Computed values

Calculations on an O atom (neighbours Ga at 1.92 Å (which has 5 O), In at 2.15 Å (4 O), In at 2.21 Å (5 O), In at 2.38 Å (6 O); 3.55 Å from the defect) at an O vacancy holding one H (charge 0; as H on metal; the missing O was bonded to 1 In and 2 Zn; nearest metals Zn at 1.8 Å, Zn at 1.8 Å, In at 2.6 Å, Ga at 3.3 Å and Ga at 3.7 Å) in In-Ga-Zn oxide (amorphous, 1:2:1 metal atomic ratio) with LAK on r2SCAN geometries (remark: not checked against measurements; a learned potential made the glass; this form is never the stable one in HSE06) yield a ¹⁷O a_iso of -66.0 MHz, a smallest-magnitude principal component of the oxygen-17 hyperfine interaction of -50.0 MHz, an intermediate-magnitude principal value of the ¹⁷O hyperfine tensor of -51.0 MHz and a ¹⁷O hyperfine principal value (largest in magnitude) of -97.0 MHz.